| formula | system | functional | remark | result |
|---|---|---|---|---|
| amorphous oxide of In and Zn in the atomic ratio 5:1 | O atom (bonded to 3 In; 1.76 Å from the defect) at an O vacancy (charge +2; the missing O was bonded to 4 In; nearest metals In at 2.3 Å, In at 2.5 Å, In at 2.6 Å, In at 2.7 Å and Zn at 3.2 Å) | LAK on r2SCAN geometries | such values missed their lab check; a learned potential made the glass | quadrupole coupling C_Q of ¹⁷O 5.39 MHz |
| gas-phase reaction Bi(NEt2)3 + NH3 → Bi(NH2)(NEt2)2 + HNEt2 | - | r2SCAN-D4//PBE0-D3(BJ) | not checked against measurements; the barrier from the reactants' complex may be much higher | activation enthalpy at 298 K (one step, from separated reactants) 39.5 kJ/mol |
| the aqueous equilibrium [MoF6(OH)]⁻ + HF ⇌ [MoF7]⁻ + H2O | - | LC-ωPBE-D3(BJ)/SMD//B3LYP-D4 with no outer waters | not checked against measurements, and ωB97M-V/SMD's mean absolute error on binding constants is 8.1 log units | log10 of the equilibrium constant at 25 °C 1.4 |
| clean W(110) | reaction [O]* + Hf(NMe2)4 → NMe2* + [O]Hf(NMe2)3 (Hf(NMe2)4 = tetrakis(dimethylamido)hafnium) at a full inhibitor layer of butanoic acid (bound by nPrCOOH → C4H7O* + O* + ½ H2; 4.0 per nm²), 1.48 nm² cell, gas at 10 Pa | transition-state theory on r2SCAN+rVV10 | not checked against measurements; an upper limit; from a constrained structure, not a true saddle; the final products' energy is unknown; the true top may be higher; with estimated vibrations | log10 of the net rate per site in s⁻¹, ignoring competing reactions (150 °C) -18.1; log10 of the net rate per site in s⁻¹, ignoring competing reactions (250 °C) -16.0; log10 of the net rate per site in s⁻¹, ignoring competing reactions (350 °C) -14.5 |